Computed values

We ran r2SCAN on r2SCAN+rVV10 geometries on a C atom (in C10H28GeO2SbSi2; bonded to 3 H and Si; one of 6 alike) of the adsorbed product of the step O-Ge(OEt)3* + Sb(SiMe3)3 → O-Ge(OEt)2(Sb(SiMe3)2)* + SiMe3(OEt) (earlier: Ge(OEt)4 binds at O-H and loses OEt as EtOH) on OH-terminated α-cristobalite SiO2(101) bearing 4.9 single Si–OH groups per square nanometer (coverage 0.61 per nm²) (remark: the product may have lower forms; less sure, as electrons probably drifted into a level that the hole pulls down) and found that its q_Bader(C) with the core hole (hole charge included) is -1.44 e and its number of electrons gained by the adsorbate on core-hole formation from Bader analysis, which overestimates the charge transfer is 0.06.

When a C atom (bonded to H and 2 C) of intact adsorbed acetylacetone (enol) on bare amorphous Al2O3 (coverage 0.90 per nm²) is calculated with r2SCAN on r2SCAN+rVV10 geometries (remark: one small patch, and a learned potential made the glass; at best metastable, as a reacted form is lower), the C Bader charge (ground state) is 0.02 e, the q_Bader(C) with the core hole (hole charge included) is -1.27 e and the number of electrons gained by the adsorbate on core-hole formation from Bader analysis, which overestimates the charge transfer is 0.14.